DFT results

formula; system; method; remark; result
hydroxylated monoclinic HfO2(-111), with 2.3 terminal OH and 2.3 bridging OH per nm²; "reaction O-[C3H9Si]* + MoCl5 → O-MoCl4* + [C3H9Si]Cl at a full inhibitor layer of (dimethylamino)trimethylsilane (bound by SiMe3(NMe2) + H* → SiC3H9* + C2H7N; 3.1 per nm²), less one molecule per cell,, 1.31 nm² cell"; HSE06-D3(BJ)//r²SCAN+rVV10; "not checked against measurements; other bonds change too; the reference layer relaxed to a lower form"; "TS energy relative to separated reactants -0.85 eV; activation barrier from the adsorbed state 0.80 eV; energy of the adsorbed products relative to the separated reactants -2.67 eV; reaction energy from the separated reactants to the separated products -2.23 eV"
amorphous SiO2 film surface with an areal OH density of 4.1/nm²; "reaction [C7H5O2]* + MoCl5 → Cl* + [C7H5O2]MoCl4 at a full inhibitor layer of benzoic acid (bound by PhCOOH + OH* → C7H5O2* + H2O; 3.4 per nm²), less one molecule per cell,, A = 1.45 nm² per cell"; optB88-vdW//r²SCAN+rVV10; "not checked against measurements; one patch of a glass that a learned potential made; the slab has a lower form"; "TS energy relative to separated reactants 0.60 eV; activation barrier from the adsorbed state 2.09 eV; energy of the adsorbed products relative to the separated reactants -0.67 eV; reaction energy from the separated reactants to the separated products 0.32 eV"
amorphous Al2O3 film surface with an areal OH density of 7.2/nm²; "reaction MoCl5 → MoCl4* + Cl* at a full inhibitor layer of 1,2-ethanedithiol (bound by ethanedithiol + OH* → C2H5S2* + H2O; 2.7 per nm²), A = 1.11 nm² per cell"; r²SCAN+rVV10; "not checked against measurements; from a constrained structure, not a true saddle; one patch of a glass that a learned potential made; the slab has a lower form"; "TS energy relative to separated reactants -0.11 eV; activation barrier from the adsorbed state 1.23 eV; ΔETS = ETS(with inhibitor) − ETS(without inhibitor), best site on each surface 1.65 eV"
pristine Ru(0001); reaction Ir(acac)3 → Ir(acac)2* + acac* (Ir(acac)3 = tris(acetylacetonato)iridium), A = 1.57 nm² per cell; r²SCAN+rVV10; this method missed its lab check on barriers; TS energy relative to separated reactants -3.07 eV
pristine Cu(111); "reaction Ru(EtCp)2 → C14H17Ru* + H* (by C-H scission; Ru(EtCp)2 = bis(ethylcyclopentadienyl)ruthenium) at a full inhibitor layer of butyltrihydroxysilane (bound by Si(nBu)(OH)3 → SiC4H11O3* + ½ H2; 5.4 per nm²), A = 1.48 nm² per cell"; rev-vdW-DF2//r²SCAN+rVV10; "not checked against measurements; a surface atom is drawn up, over an unknown barrier; from a constrained structure, not a true saddle; the reference layer relaxed to a lower form"; "TS energy relative to separated reactants 3.49 eV; activation barrier from the adsorbed state 3.94 eV; ΔETS = ETS(with inhibitor) − ETS(without inhibitor), best site on each surface 3.15 eV"
pristine W(110); "reaction HfCp(NMe2)3 → C11H22HfN3* + H* (by C-H scission; HfCp(NMe2)3 = (cyclopentadienyl)tris(dimethylamido)hafnium) at a full inhibitor layer of benzenethiol (bound by PhSH → C6H5S* + ½ H2; 2.0 per nm²), less one molecule per cell,, A = 1.48 nm² per cell"; r²SCAN+rVV10; not checked against measurements; "TS energy relative to separated reactants -1.73 eV; activation barrier from the adsorbed state 0.67 eV; ΔETS = ETS(with inhibitor) − ETS(without inhibitor), best site on each surface 1.49 eV; energy of the adsorbed products relative to the separated reactants -3.10 eV"
Si(100)-(2×1) with one Si–OH and one Si–H per dimer and all Si–OH sites along the same edge of the row; reaction Si-H* + MoCl5 → Si-Cl* + MoHCl4, A = 1.18 nm² per cell; optB88-vdW//r²SCAN+rVV10; "r2SCAN+rVV10 missed its lab check on barriers; a lower path may exist"; TS energy relative to separated reactants -0.42 eV
TiN(111) covered by a complete O layer continuing the N sublattice, with H on one third of the O atoms; reaction O-H* + MoO2(acac)2 → O-MoO2(acac)* + Hacac (MoO2(acac)2 = bis(acetylacetonato)dioxomolybdenum), A = 1.62 nm² per cell; rev-vdW-DF2//r²SCAN+rVV10; "r2SCAN+rVV10 missed its lab check on barriers; a structure isn't fully relaxed; other bonds change too; the path was followed in a higher electronic state"; TS energy relative to separated reactants 0.14 eV
model Ru native oxide: disordered RuO2 overlayer on Ru(0001), 3.8 OH per nm²; "reaction Ru(EtCp)2 → C14H17Ru* + H* (by C-H scission; Ru(EtCp)2 = bis(ethylcyclopentadienyl)ruthenium) at a full inhibitor layer of acetic acid (bound by AcOH + OH* → C2H3O2* + H2O; 3.8 per nm²), A = 1.57 nm² per cell"; optB88-vdW//r²SCAN+rVV10; "not checked against measurements; an unconfirmed saddle; its electronic state is in doubt; one patch of a glass that a learned potential made"; "TS energy relative to separated reactants 0.59 eV; activation barrier from the adsorbed state 1.96 eV; ΔETS = ETS(with inhibitor) − ETS(without inhibitor), best site on each surface 1.12 eV"
bare Mo(110); "reaction Al(iBu)3 → Al(iBu)2* + iBu* (Al(iBu)3 = triisobutylaluminium) at a full inhibitor layer of aniline (bound by aniline → C6H6N* + ½ H2; 2.6 per nm²), 1.54 nm² cell"; rev-vdW-DF2//r²SCAN+rVV10; "not checked against measurements; from a constrained structure, not a true saddle"; "TS energy relative to separated reactants 3.03 eV; activation barrier from the adsorbed state 4.03 eV; ΔETS = ETS(with inhibitor) − ETS(without inhibitor), best site on each surface 5.57 eV"